LAK ΔSCF on r2SCAN geometries gives an O atom (neighbours Ga at 1.86 Å (which has 4 O), In at 2.05 Å (5 O), In at 2.28 Å (6 O), In at 2.57 Å (6 O); 2.08 Å from the defect) at an O vacancy (charge +2; the missing O was bonded to 2 In and 1 Ga; nearest metals In at 2.0 Å, In at 2.2 Å, Ga at 2.3 Å, In at 3.6 Å and Zn at 3.8 Å) in amorphous In-Ga-Zn oxide (In:Ga:Zn = 10:1:1) (remark: not checked against measurements; a learned potential made the glass; includes a lasting rearrangement of the glass; without the cell's charged background, about 0.2 eV higher per unit of positive charge) an O 1s core-level shift (CLS) from the mean O binding energy in the pristine film of 0.60 eV.

PBEsol on rescaled r2SCAN geometries predicts that a suspended (111)-oriented film, 0.23 nm in thickness, of tetragonal titanium monoaluminide in P4/mmm, #123 (1 atomic layer thick, indices refer to the four-atom unit cell) has a maximum atomic magnetic moment of 1.30 μB, a minimum atomic magnetic moment m_min (negative when opposite to the largest moment) of 0.02 μB and a sum of local magnetic moments per 2-atom cell of 1.32 μB.

B2GP-PLYP-D3(BJ)//ωB97X-D3(BJ) gives the gas-phase dissociation SiHClBrI → SiHBrI + Cl (remark: not checked against measurements) a ΔE_diss(0 K) of 4.46 eV.

transition-state theory on r2SCAN+rVV10 gives the reaction N-H* + Hf(NMe2)4 → N-Hf(NMe2)3* + HNMe2 (Hf(NMe2)4 = tetrakis(dimethylamido)hafnium) at a full inhibitor layer of trichloro(propyl)silane (bound by Si(nPr)Cl3 + H* → SiC3H7Cl2* + HCl; 2.6 per nm²), less one molecule per cell, on amorphous Si3N4 surface with 4.3 NH2 nm⁻² and 4.3 NH nm⁻² (1.16 nm² surface unit cell, gas-phase pressure of 10 Pa) (remark: not checked against measurements; its edge-sharing tetrahedra may be unusually reactive; one patch of a glass that a learned potential made; the slab has a lower form; with estimated vibrations) an Arrhenius activation energy E_a with the adsorbed state as initial state, T = 250 °C of 1.15 eV, a log₁₀ of the Arrhenius prefactor for the surface reaction starting from the adsorbed state, in s⁻¹, at 250 °C of 8.5, a log10 k_fwd (k_fwd in s⁻¹, adsorbed reactant) at 250 °C of -2.6, a log10 k_r (reverse reaction, k_r in s⁻¹) at 250 °C of 9.2 and a log10 of the reaction probability per impingement at T = 250 °C of -16.7.

RPBE//rev-vdW-DF2 predicts that SiH3F(a) → SiH2F(a) + H(a) on the Mo(110) facet (remark: not checked against measurements) has an energy of reaction with all species adsorbed separately of -0.36 eV.

r2SCAN with HSE06 band edges gives a substitutional phosphorus impurity at the titanium site (PTi) in anatase (titanium(IV) oxide) (chemical potentials referenced to the elemental phases) (remark: not checked against measurements) a formation energy ΔE_f with the Fermi level at the center of the bandgap of 3.68 eV and a stable charge state q at midgap E_F of 1 e.

ωB97M-V/SMD//B3LYP-D4 with no outer waters gives the aqueous conversion of [Si(H2SiO4)(OH)3]⁻ (tetrahedral, singlet, ligand bound by 1 O, protonated at O ×2) to [Si(H3SiO4)(OH)4]⁻ (trigonal bipyramidal, singlet, ligand bound by 1 O, protonated at O ×3) (balanced by liquid water; ligand, in any protonation state: silicate) (remark: not checked against measurements) a standard Gibbs energy change (ΔG°, 25 °C) of 13.7 kJ/mol.

RPBE//rev-vdW-DF2 predicts that the reaction cyclo[C(CH2CH3)CH2CH2CH2CH]* → cyclo[C(CH2CH3)CH2CH2CHCH]* + H* on Ru/Si-terminated CsCl-type RuSi(110) (remark: not checked against measurements) has an energy of reaction with all species adsorbed separately of 0.54 eV.

optB88-vdW//r2SCAN+rVV10 predicts that GeCl4 adsorbed on methylated amorphous SiO2 with 2.8 Si-CH3/nm² and 1.4 OH/nm² (model of SiOCH) (simulation cell cross-section 1.45 nm²) (remark: not checked against measurements; one patch of a glass that a learned potential made; the slab may have a lower form) has a molecular E_ads, negative for exothermic adsorption of -0.63 eV.

harmonic transition-state theory on RPBE//rev-vdW-DF2 predicts that the reaction AlH2* → AlH* + H* on Pt(111) (remark: a bond is so stretched that an adsorbate may be little more than its pieces) has a log₁₀ of the forward rate constant k_f (s⁻¹) at 200 °C of 12.6, a log₁₀ of the forward rate constant k_f (s⁻¹) at 300 °C of 12.6 and a log₁₀ of the forward rate constant k_f (s⁻¹) at 400 °C of 12.7.

r2SCAN predicts that a Zn atom (bonded to 3 O; 3.14 Å from the defect) at an O vacancy (charge +2; the missing O was bonded to 2 Ga and 1 Zn; nearest metals Zn at 2.8 Å, Ga at 3.0 Å, Ga at 3.1 Å, Ga at 3.1 Å and Zn at 3.1 Å) in amorphous InGaZnO4 with a low mass density of 5.24 g cm⁻³ (remark: not checked against measurements; a learned potential made the glass; includes a lasting rearrangement of the glass; without the cell's charged background, about 0.2 eV higher per unit of positive charge; with the core hole its sign may differ) has an initial-state Zn 1s binding energy relative to the average for zinc in the defect-free film of 0.90 eV and a change in the atom's initial-state Zn 1s binding energy on introducing the defect of 0.12 eV.

PBEsol ΔSCF on r2SCAN+rVV10 geometries predicts that a C atom (bonded to H, N and C, and to W of the surface; one of 2 alike) of intact adsorbed imidazole on pristine tungsten (110) substrate (θ = 0.88 nm⁻²) (remark: its lab check passed, but had no case like this) has a C 1s core-electron binding energy (CEBE) from E_F on a scale anchored to one measured line of 284.81 eV.

r2SCAN predicts that an extra Mg atom in amorphous Al2O3 (mean over cells' lowest sites) (remark: not checked against measurements; a learned potential made the glass; charge or spin leaves the guest in some cells; a charge between them is left out, as it didn't stay on the guest) has a (+2/0) CTL above the VBM of 3.53 eV.

HSE06 gives a substitutional nickel impurity at the silicon site (NiSi) in 4H-carborundum (4H polytype, charge -1, spin 3/2, on the hexagonal site of Si, about C3v symmetry, nucleus: C with 4 Si at 1.88 to 1.89 Å, 4.75 Å from the atom with the most spin, mean of 3 alike) a smallest-magnitude principal value of the ¹³C hyperfine tensor of 2.67 MHz, a principal ¹³C hyperfine coupling constant of intermediate magnitude of 2.73 MHz, a largest-magnitude principal value of the ¹³C hyperfine tensor of 4.76 MHz and a part of the ¹³C hyperfine constant a_iso due to core-electron spin polarization of -0.54 MHz.

r2SCAN+rVV10 predicts that atomic O adsorbed on fluorinated rutile GeO2(110), with 5.6 terminal F and 5.6 bridging F per nm² (θ = 0.93 nm⁻²) (remark: not checked against measurements; depends on the slab's thickness) has an adsorption energy (negative if bound) of -0.49 eV and an adsorption energy referenced to half a gas-phase O2 molecule of 2.35 eV.

PBE0-D3(BJ) predicts that the gas-phase reaction Ag(OMe) → AgH + HCHO has a magnitude of the imaginary vibrational frequency at the first-order saddle point of 834 cm-1, a TS C-H bond distance (cleaving bond) of 1.497 Å, a TS Ag-O bond distance (cleaving bond) of 2.360 Å and an Ag···H separation in the TS structure for the nascent bond of 1.795 Å.

PBEsol (partly with r2SCAN force constants) + T-matrix and Boltzmann transport predicts that a carbon interstitial (C_i) in periclase (magnesium monoxide) (defect conc. 1E20/cm³, zero charge, 2 unpaired e⁻) (remark: the same calculation in r2SCAN missed its lab check; leaves out scattering by the defect's spin or reorientation) has an average phonon-defect relaxation rate 1/τ at 2 THz, force-constant change only of 8.2 ns⁻¹, an average phonon-defect relaxation rate 1/τ at 3 THz, force-constant change only of 57 ns⁻¹, an average phonon-defect relaxation rate 1/τ at 4 THz, force-constant change only of 180 ns⁻¹, an average phonon-defect relaxation rate 1/τ at 6 THz, force-constant change only of 180 ns⁻¹, an average phonon-defect relaxation rate 1/τ at 8 THz, force-constant change only of 190 ns⁻¹ and an average phonon-defect relaxation rate 1/τ at 12 THz, force-constant change only of 220 ns⁻¹.

r2SCAN gives an O vacancy near the interface of SiO2 on Si(001) (0.0 Å into the Si from interface 1, total charge 0, reaction: Si-Si + HF → Si-F + H-Si) (remark: one path at one site in one model; an end point may not be fully relaxed; more than one step, with one saddle converged; the path dips below its start; the reactants have a lower arrangement; not checked against measurements) an E_a,fwd of 1.40 eV.

r2SCAN+rVV10 predicts that Gd-doped rocksalt Ga0.75Sc0.25N with 12.5% of the cation sites substituted (cell and ions relaxed to zero stress, single Ga30Sc12Gd6N48 SQS cell) has an average volume per cation of 21.95 Å3.

rev-vdW-DF2 predicts that CH3CH2I(a) → C2H5(a) + I(a) on the Ru(0001) facet (remark: this method missed its lab check; further bonds break past the saddle) has a barrier height from the adsorbed reactant to the transition state of 0.10 eV and an E_TS − E(gas-phase reactant) of -1.33 eV.

PBE0-D3(BJ) predicts that the gas-phase reaction Al(N(CH3)2)(CH3)2 → AlH(CH3)2 + CH3NCH2 has an abs(ν_imag) at the TS of 403 cm-1, a stretched C-H bond length in the TS geometry (bond breaking) of 1.886 Å, a stretched Al-N bond length in the TS geometry (bond breaking) of 2.021 Å and a TS Al···H distance (bond formation) of 1.696 Å.

DD-PBE0 on HSE06 geometries gives a gallium-on-arsenic antisite defect (GaAs) in cubic gallium monoarsenide (charge +1, spin 3/2, about Td symmetry, nucleus: As with 4 Ga at 2.45 to 2.46 Å, 6.94 Å from the atom with the most spin, mean of 12 alike) (remark: the ground state is unsure) a ⁷⁵As nuclear quadrupole coupling constant of -1.54 MHz and an atomic spin population (Voronoi partitioning) of 0.004 electrons.

transition-state theory on PBE0-D3(BJ) predicts that the gas-phase reaction ZrCl3(NEt2) → ZrHCl3 + EtN=CHMe (remark: not checked against measurements; the saddle lies below the separated products) has a log10 k∞ (s⁻¹) at 200 °C of -6.2, a log10 k∞ (s⁻¹) at 300 °C of -2.8 and a log10 k∞ (s⁻¹) at 400 °C of -0.3.

DD-PBE0 on HSE06 geometries predicts that B on Si's site next to interstitial H in Si2N2O in Cmc21 (charge +1, spin 1/2, about C1 symmetry, nucleus: H with 1 N at 1.03 Å, part of the defect, 3.07 Å from the atom with the most spin) has an A_iso(¹H) of 0.23 MHz, a ¹H dipolar hyperfine coupling T (A∥ = a_iso + 2T) of 1.99 MHz and an atomic spin population (Voronoi partitioning) of 0.000 electrons.

r2SCAN+rVV10 gives wurtzite GaN containing 16.7 at.% indium relative to total cations ((0001) epitaxial film, +3% biaxial strain, alloy modeled by one Ga40In8N48 SQS) a theoretical density of 6.087 g/cm^3, an effective frequency of polar phonons polarised perpendicular to c of 492 cm-1 and an effective polar phonon frequency along c of 487 cm-1.

transition-state theory on r2SCAN+rVV10 gives one CH4 molecule in SiOCN glass (H atomic fraction 11%, model stoichiometry Si40O40N18C10H14) (at one cell's bottleneck, in a ring of 11 Si, 2 C, 2 N and 7 O atoms, centred 2.29 Å from the nearest atom of the undisturbed glass, closest contact H to H 1.88 Å) (remark: not checked against measurements; the glass is a bond-switching model; uncertain by an order of magnitude or more; a real film may be far more permeable) a decimal logarithm of the permeability P (mol m⁻¹ s⁻¹ Pa⁻¹) of that simulation cell in the dilute-gas limit at 200 °C of -19.5 and a decimal logarithm of the permeability P (mol m⁻¹ s⁻¹ Pa⁻¹) of that simulation cell in the dilute-gas limit at 400 °C of -18.1.

r2SCAN+rVV10 predicts that an unsupported (001) nanosheet comprising 6 cationic layers of orthorhombic Pca21-ZrO2 (polar direction [001], 1×2 periodicity, OH⁻/H⁺ adsorbed on the positive/negative surface, 1 of each ion per 53 Å² cell) (remark: not checked against measurements) has an effective coordination number (ECoN) of cation layer 1 from the positive polar face of 5.2, an effective coordination number (ECoN) of cation layer 2 from the positive polar face of 6.8, an effective coordination number (ECoN) of cation layer 3 from the positive polar face of 6.4, an effective coordination number (ECoN) of cation layer 4 from the positive polar face of 6.7, an effective coordination number (ECoN) of cation layer 5 from the positive polar face of 6.6 and an effective coordination number (ECoN) of cation layer 6 from the positive polar face of 5.3.

transition-state theory on r2SCAN+rVV10 predicts that RuO4 adsorbed on a full inhibitor layer of iodoethane (bound by EtI → C2H5* + I*; 2.7 per nm²), less one molecule per cell, on clean (111) surface of copper (simulation cell cross-section 1.48 nm²) (remark: not checked against measurements; with estimated vibrations) has a k_B T² d ln k_des/dT for molecular desorption at 250 °C of 3.73 eV, a log10 of the prefactor of molecular desorption in s⁻¹ at 250 °C of 17.0, a log10[k_des,mol (s⁻¹)] at 150 °C of -27.4, a log10[k_des,mol (s⁻¹)] at 250 °C of -18.9 and a log10[k_des,mol (s⁻¹)] at 350 °C of -13.2.

HSE06 ΔSCF on r2SCAN geometries predicts that interstitial Rh in monoclinic HfO2 in P21/c (charge -1, atom: O with 1 Rh at 2.02 Å and 3 Hf at 2.10 to 2.19 Å, 2.0 Å from the defect) (remark: such values missed their lab check) has an O 1s BE shift referenced to the same crystallographic site in the pristine host of 0.24 eV and an O 1s binding energy minus its site-averaged value in the defect-free lattice of -0.02 eV.

transition-state theory on ωB97M-V//r2SCAN+rVV10 gives the reaction O-H* + MoO2Cl2 → O-MoO2Cl* + HCl (first ligand exchange) on hydroxylated cubic bixbyite Y2O3(111) with 3.1 bridging OH groups per nm² (periodic surface cell, 1.94 nm²) (remark: r2SCAN+rVV10 missed its lab check on barriers; a higher saddle may lie on the way; a lower path may exist) a log10(k/s⁻¹) from the adsorbed state at 100 °C of -13.0, a log10(k/s⁻¹) from the adsorbed state at 200 °C of -7.5, a log10(k/s⁻¹) from the adsorbed state at 300 °C of -3.9 and a log10(k/s⁻¹) from the adsorbed state at 400 °C of -1.3.

HSE06-D3(BJ)//r2SCAN+rVV10 predicts that the reaction SiH3CH3(g) → SiH2CH3* + H* (dissociative adsorption; SiH2CH3 goes to the Sb atom and H to the Si atom) at the two atoms of one dimer (bare Si and bare Sb) on clean silicon (001) surface with a 2×1 reconstruction (periodic surface cell, 2.36 nm²) (remark: not checked against measurements; its electronic state is in doubt) has an E_ads of the unreacted molecule (negative = bound) of -0.49 eV and a reaction energy with the separated reactants as the zero of energy, to the product of -1.01 eV.

PBEsol gives migration of the Zn_Ni–V_Ni pair in orthorhombic nickel monosilicide in Pnma, #62 (path: the lowest for long-range travel along one line) (remark: a rival form or path lies close; not checked against measurements) a lowest principal value of the migration dipole tensor, P_saddle − ⟨P_ground⟩ with the ground state averaged over its orientations (positive when it dilates the lattice) of 2.9 eV, an intermediate principal component of the activation elastic dipole, saddle point minus orientation-averaged ground state (positive if it expands the crystal) of 6.3 eV and a highest principal value of the activation elastic dipole tensor (saddle point minus orientation-averaged ground state, positive for expansion) of 17.3 eV.